Si0.5Ge0.5(100)-(2×1):Cl with one Cl per dimer atom, surface Ge atom (bonded to 3 Si, and to C of the adsorbate; 2.0 Å below the adsorbate-free surface's top heavy atom) beside reacted GaMe3 (split into C2H6ClGa (with Cl from the slab, on Cl) and CH3 (on Ge)), adsorbed at an areal density of 0.82/nm² / r2SCAN on r2SCAN+rVV10 geometries (remark: one random arrangement of the alloy; other products may be lower) / net Bader charge of the germanium atom in the ground state: 0.22 e / Bader charge of Ge with the core hole (hole charge included): -0.45 e
Al(CH3)3 on Mo(110) with 8.0 preadsorbed Cl atoms per nm², slab area 1.12 × 10⁻¹⁴ cm² per cell / r2SCAN+rVV10//rev-vdW-DF2 (remark: the same calculation in rev-vdW-DF2 missed its lab check on clean surfaces) / adsorption energy (negative values indicate binding): -0.55 eV
amorphous In-Ga-Zn oxide (In:Ga:Zn = 2:1:2), O atom (bonded to 3 In and 1 Zn at 2.07 to 2.22 Å), defect-free, quenched sample 7 / DFT-r2SCAN (remark: such values missed their lab check; a learned potential made the glass) / ¹⁷O quadrupolar coupling constant C_Q: -1.87 MHz / ηQ: 0.48
InF3(01-12), reaction In* + F* + H2O(g) → In(OH)* + HF(g) at a top In atom (originally bonded to 6 F), 1.17 nm² cell / RPBE//r2SCAN+rVV10 (remark: not checked against measurements) / energy of reaction for ligand uptake: 0.30 eV
gaseous SiMe3(tBu), name: (tert-butyl)trimethylsilane / G0W0@ωB97X-D3(BJ)//ωB97X-D3(BJ) / negative of the energy of occupied level 1 relative to vacuum, counted from the highest, degenerate levels grouped: 9.6 eV / negative of the energy of occupied level 2 relative to vacuum, counted from the highest, degenerate levels grouped: 10.7 eV / negative of the energy of occupied level 3 relative to vacuum, counted from the highest, degenerate levels grouped: 11.8 eV / negative of the energy of occupied level 4 relative to vacuum, counted from the highest, degenerate levels grouped: 12.9 eV / negative of the energy of occupied level 5 relative to vacuum, counted from the highest, degenerate levels grouped: 13.4 eV / negative of the energy of occupied level 6 relative to vacuum, counted from the highest, degenerate levels grouped: 13.8 eV
4H-SiC, vanadium atom occupying a Si lattice site adjacent to a Mg atom occupying a Si lattice site, 4H polytype, charge 0, spin 1/2, on the hexagonal site of Si and the quasi-cubic site of Si, about C1 symmetry, nucleus: Si with 4 C at 1.86 to 1.89 Å, 1.86 Å from the atom with the most spin / DD-PBE0 on HSE06 geometries / spin-up minus spin-down electron count in the atom's Voronoi cell: 0.004 electrons
(111) facet of Y2O3 in the bixbyite structure, hydroxylated to 3.1 bridging OH per nm², C atom (in C3H9Si; bonded to 3 H and Si; C-Si 1.87 Å; one of 2 alike) of reacted SiMe3Cl (split into C3H9Si (on O) and Cl (on Y)), adsorbed at an areal density of 0.52/nm² / r2SCAN ΔSCF on r2SCAN+rVV10 geometries (remark: its lab check passed, but had no case like this; other products may be lower) / C 1s core-level binding energy (CLBE, from the surface's pre-adsorption vacuum level, aligned to one measured peak): 288.21 eV
thermal ALD of CuAl on Al/Cu-terminated η2-CuAl(001) (axes b < c < a) from Cu(P(CH3)3)Cp, then AlI3, then H2, doses: 10 Pa for 2 s then 100 Pa for 10 s then 100 Pa for 10 s, with 5 s purges / a mean-field microkinetic model on optB88-vdW//rev-vdW-DF2 (worse than guessing on published processes) (remark: this model missed its lab check; the precursor already loosens a ligand as it lands; the model has no sink for the precursor's carbon, so any that stays limits growth; no growth of CuAl, with solid C favoured; that may be false, as this functional puts deposition too far uphill; a gap in growth may be false, as a full layer can jam in the model) / net Al growth per cycle at 200 °C: 0.00 atoms/nm² / net Cu growth per cycle at 200 °C: 0.046 atoms/nm²
C dangling bond (backed by three C, a C on a Si site of the top layer) with added SH near the interface of SiO2 on the polar faces of 4H-SiC (model 4), 1.1 Å inside 4H-SiC from interface 1, SiO2/4H-SiC on the (0001) Si face / DFT-r2SCAN (remark: one site in one model; its depth differs with its charge; this method missed its lab check) / sulfur-hydrogen bond length, charge state 0: 1.331 Å / harmonic S-H stretch frequency at charge 0: 2741 cm⁻¹ / anharmonic S–H stretch-mode frequency at charge state 0: 2631 cm⁻¹ / harmonic ν(S-D) at q = 0: 1968 cm⁻¹ / anharmonic S–D stretching-mode wavenumber (q = 0): 1911 cm⁻¹
orthorhombic ZnMgO2 in No. 26, Cu atom occupying a Mg lattice site (Cu_{Mg}), ordered phase of the alloy / DFT-r2SCAN / closest copper–oxygen distance, charge state +1: 1.91 Å / Cu off-site displacement, q = +1: 0.07 Å / closest copper–oxygen distance, charge state 0: 1.91 Å / Cu off-site displacement, q = 0: 0.05 Å / closest copper–oxygen distance, charge state -1: 1.98 Å / Cu off-site displacement, q = -1: 0.19 Å
c-BN, Mn atom occupying a B lattice site (Mn_{B}), net spin moment: 1 μB for charge +1, 2 μB for charge 0, metastable defect configuration for charge 0 / DFT-r2SCAN (remark: a lower electronic state was found; such barriers missed their lab check, and real ones can be far lower) / Marcus barrier for electron capture in charge state +1: 2.07 eV / classical barrier for hole capture at charge state 0 (configuration-coordinate diagram): 0.87 eV / Marcus barrier for valence-band hole capture by the 0 charge state: 0.81 eV
hexagonal WC in No. 187, bound N–vacancy pair, with the vacancy on the W site, / PBEsol on rescaled r2SCAN geometries (remark: not checked against measurements) / log10 of the vacancy concentration per host atom required to trap 50% of the N at 100 °C: -64.0 / log10 of the vacancy concentration per host atom required to trap 50% of the N at 400 °C: -36.0 / log10 of the vacancy concentration per host atom required to trap 50% of the N at 800 °C: -23.0
tetragonal WSi2 in No. 139, Y atom occupying a Si lattice site (Y_{Si}), element-rich limits at μi = μi(pure element) or where a vacancy formation energy reaches zero, other compounds neglected / RPBE on r2SCAN geometries (remark: not checked against measurements; may not be converged with the cell's size) / solution energy of Y under W-rich conditions, relative to bulk Y: 2.87 eV / solution energy of Y under Si-rich conditions, relative to bulk Y: 3.32 eV
short-circuited W(110)/Hf0.5Zr0.5O2(001)/W(110) capacitor with a polar Pca2_1 film, 8 cation planes thick, ordered alloy, bcc W strained to fit the film, abrupt single-domain model, polarization counted from cubic fluorite, with Ru in place of the metal of the electrode's first plane at its top interface, polarized away from the top interface, planes counted from the interface that the polarization points away from / r2SCAN+rVV10 (remark: not checked against measurements) / average cation Bader charge in cation layer 1: 2.55 e / average cation Bader charge in cation layer 2: 2.67 e / average cation Bader charge in cation layer 3: 2.67 e / average cation Bader charge in cation layer 4: 2.67 e / average cation Bader charge in cation layer 5: 2.67 e / average cation Bader charge in cation layer 6: 2.67 e
β-Si3N4(0001) with 6.0 Si-H and 6.0 NH per nm², etch step (*N)2(*NH)SiH + HF(g) + HF(g) → (*N)2SiHF···*NH2 + HF(g) (HF adding across the Si-N back bond (to *NH), with a second HF as the proton's relay), 1.50 nm² cell / transition-state theory on r2SCAN+rVV10 (remark: this method missed its lab check on barriers; the products lie above the transition state) / log10(k/s⁻¹) for barrier crossing from the adsorbed state at 25 °C: 1.6 / log10(k/s⁻¹) for barrier crossing from the adsorbed state at 250 °C: 6.0 / log10(k/s⁻¹) for barrier crossing from the adsorbed state at 600 °C: 8.2
GaAs, vacancy–Se defect pair (v_{As}–Se_{As}), at the global minimum of its migration energy profile / DFT-HSE06 (remark: the pair may not be bound; a rival form or path lies close; the same calculation in r2SCAN missed its lab check) / relaxation volume ΔV_rel of the +2 charge state, Fermi energy at the valence band edge: -0.9 Å³ / charge-state +2 relaxation volume, Fermi level pinned to the conduction band edge: 36.6 Å³
C in Fd-3m, Cr on C's site, charge 0, spin 1, about Td symmetry, nucleus: C with 4 C at 1.54 Å, 3.56 Å from the atom with the most spin, mean of 6 alike / r2SCAN on HSE06 geometries (remark: in a test radical the isotropic part was over 25% off the all-electron value) / ¹³C isotropic hyperfine parameter a_iso: 0.18 MHz / ¹³C anisotropic hyperfine parameter b (A∥ = a + 2b): 0.48 MHz
hydroxylated MgO(111), with 13.1 bridging OH per nm², after replacing 3.3 OH per nm² by Br, 0.92 nm² cell / r2SCAN+rVV10 (remark: from a provisional projection) / ICOHP_avg,before of retained Mg–O back bonds for surface Mg that ends up bonded to 1 added Br: -1.42 eV / mean ICOHP per intact Mg–O back bond in the modified surface, surface Mg carrying 1 added Br: -1.43 eV
clean β2(2×4) reconstruction of InAs(001), reaction AsH2C(CH3)3(g) → AsHC(CH3)3* + H* (dissociative adsorption; AsHC(CH3)3 goes to the In atom and H to the As atom) at a threefold atom at the trench's edge and the dimer atom that it bears (bare In and bare As), slab model with a 2.96 nm² lateral cell / rev-vdW-DF2//r2SCAN+rVV10 (remark: not checked against measurements) / pre-reaction adsorption energy, negative when bound: -0.82 eV / reaction energy ΔE, separated reactants → product: -0.72 eV
reaction Ir(MeCp)(cod)* → Ir(cod)* + (MeCp)* on Ir(211) precovered with 5.5 H per nm², 1.82 nm² cell, cod: 1,5-cyclooctadiene / r2SCAN+rVV10//rev-vdW-DF2 (remark: the same calculation in rev-vdW-DF2 missed its lab check on clean surfaces' barriers; any barrier to entering the layer is left out; the top lies below the separated reactants or products) / TS energy vs. gas-phase reactant: -3.72 eV
Ge, O–N defect pair (O_{i}–N_{Ge}), N↑ − N↓ equivalent to 1 μB at q = 0 and 0 μB at q = -1 / HISS (remark: such barriers missed their lab check, and real ones can be far lower) / Marcus barrier for electron capture in charge state 0: 0.01 eV / Marcus barrier for valence-band hole capture by the -1 charge state: 0.03 eV
aqueous [Cu(H2P2O7)(H2O)5]/[Cu(H2P2O7)(H2O)2]⁻ couple with release of 3 H2O, ligand, in any protonation state: pyrophosphate / ωB97M-V/SMD//B3LYP-D4 with no outer waters and a literature proton hydration energy (remark: this method missed its lab check; the method's mean absolute error on like measurements is 0.49 V) / standard reduction potential vs. SHE: 0.46 V
alpha-Al2O3 in No. 167, vacancy–Si defect pair (v_{Al}–Si_{Al}), charge -1, spin 1/2, about C1 symmetry, nucleus: Si with 6 O at 1.75 to 1.88 Å, part of the defect, 7.92 Å from the atom with the most spin / r2SCAN on HSE06 geometries / spin-up minus spin-down electron count in the atom's Voronoi cell: 0.000 electrons
CO adsorbed on bare monoclinic ZrO2(001), coverage 0.93 per nm², intact / r2SCAN+rVV10 (remark: the surface is metastable, as it has a lower form; a bond of the surface opens) / Bader charge on the adsorbate (net, positive for electron loss): -0.08 e / vacuum level shift upon adsorption: 0.25 eV